Calculated properties

[r²SCAN+rVV10] trigonal CsRb₂Sb₂Br₉ [P-3m1]: Bader volume averaged over Cs sites = 40.4 Å³, Bader volume averaged over Rb sites = 31.8 Å³, Bader volume averaged over Sb sites = 19.8 Å³, Bader volume averaged over Br sites = 39.9 Å³
[r2SCAN] triclinic V₃Pd₆Pt₂ [P-1]: Bader volume averaged over V sites = 10.2 Å³, Bader volume averaged over Pd sites = 15.8 Å³, Bader volume averaged over Pt sites = 17.9 Å³
[r2SCAN] tetragonal CuAl [P4/mmm]: Bader volume averaged over Cu sites = 17.8 Å³, Bader volume averaged over Al sites = 8.1 Å³
[r²SCAN+rVV10] orthorhombic BaICl [Pnma]: Bader volume averaged over Ba sites = 26.7 Å³, Bader volume averaged over I sites = 46.3 Å³, Bader volume averaged over Cl sites = 29.9 Å³
[r2SCAN] monoclinic Ca₂Ni₂Sn₃ [C2/m]: Bader volume averaged over Ca sites = 14.8 Å³, Bader volume averaged over Ni sites = 19.1 Å³, Bader volume averaged over Sn sites = 27.5 Å³
[r2SCAN] monoclinic MnPd₆Cu₂ [C2/m]: Bader volume averaged over Mn sites = 10.5 Å³, Bader volume averaged over Pd sites = 16.0 Å³, Bader volume averaged over Cu sites = 11.5 Å³
[r2SCAN] cubic PbZr₃O₄F₆ [Fm-3m]: Bader volume averaged over Pb sites = 19.6 Å³, Bader volume averaged over Zr sites = 9.5 Å³, Bader volume averaged over O sites = 11.4 Å³, Bader volume averaged over F sites = 11.7 Å³
[r2SCAN] orthorhombic Ta₄W₃Fe [Pmmm]: Bader volume averaged over Ta sites = 14.7 Å³, Bader volume averaged over W sites = 18.8 Å³, Bader volume averaged over Fe sites = 14.7 Å³
[r2SCAN] orthorhombic Ca₃GaP₃ [Pnma]: Bader volume averaged over Ca sites = 14.1 Å³, Bader volume averaged over Ga sites = 15.2 Å³, Bader volume averaged over P sites = 33.9 Å³
[r2SCAN] monoclinic Li₂CeHfSe₄ [P2/m]: Bader volume averaged over Li sites = 4.0 Å³, Bader volume averaged over Ce sites = 20.6 Å³, Bader volume averaged over Hf sites = 14.6 Å³, Bader volume averaged over Se sites = 34.2 Å³
[r2SCAN] tetragonal BaCa₂LaNi [P4/mmm]: Bader volume averaged over Ba sites = 44.1 Å³, Bader volume averaged over Ca sites = 21.0 Å³, Bader volume averaged over La sites = 46.7 Å³, Bader volume averaged over Ni sites = 49.7 Å³
[r2SCAN] BiGaO4 [Cmmm]: Bader volume averaged over Bi sites = 12.3 Å³, Bader volume averaged over Ga sites = 7.3 Å³, Bader volume averaged over O sites = 12.7 Å³
[r²SCAN+rVV10] monoclinic RbLu₅Te₈ [C2/m]: Bader volume averaged over Rb sites = 33.6 Å³, Bader volume averaged over Lu sites = 15.7 Å³, Bader volume averaged over Te sites = 45.9 Å³
[r²SCAN+rVV10] hexagonal LaY₃Se₄ [P6₃/mmc]: Bader volume averaged over La sites = 25.5 Å³, Bader volume averaged over Y sites = 16.0 Å³, Bader volume averaged over Se sites = 31.1 Å³
[r²SCAN+rVV10] triclinic Y₆BeBr₁₀ [P-1]: Bader volume averaged over Y sites = 16.9 Å³, Bader volume averaged over Be sites = 27.7 Å³, Bader volume averaged over Br sites = 37.0 Å³
[r2SCAN] rhombohedral Ba₇Ti₂Nb₄O₂₁ [R-3m]: Bader volume averaged over Ba sites = 21.5 Å³, Bader volume averaged over Ti sites = 7.2 Å³, Bader volume averaged over Nb sites = 9.2 Å³, Bader volume averaged over O sites = 13.1 Å³